Calculated properties

Formula  Symmetry  Case  Method  Remark  ΔE_sub [eV]
RuIrCu2Al8  P422, no. 89  substitutional cobalt impurity at the copper site (next to 8 Al and 2 Ru), 1 out of 8  PBEsol  -  -0.61
In3AsSb2  P-4m2, no. 115  substitutional tin impurity at the indium site (site 3 of 4), 1 out of 12  PBEsol  doubtful  0.54
TaPd  P4/nmm, no. 129  substitutional gallium impurity at the tantalum site, 1 out of 16  PBEsol  -  -0.25
In2SbBi  P-4m2, no. 115  substitutional thallium impurity at the indium site, 1 out of 16  r²SCAN  -  0.61
Zr3Ir4  R-3, no. 148  substitutional zinc impurity at the iridium site (14-fold site), 1 out of 16  PBEsol  -  0.19
AuPSe4  P-1, no. 2  substitutional tellurium impurity at the selenium site (site 3 of 4), 1 out of 24  r2SCAN+D3(BJ)  -  0.36
IrNi7  Fm-3m, no. 225  substitutional ruthenium impurity at the iridium site, 1 out of 4  PBEsol  -  0.52
Ag2In2SiS6  Cc, no. 9  substitutional antimony impurity at the silicon site, 1 out of 4  r²SCAN  doubtful  3.26